Simulation summary

formula; symmetry; theory; heat of formation [eV per atom]
K₂Ag₂F₉; C2/m; r2SCAN; -1.73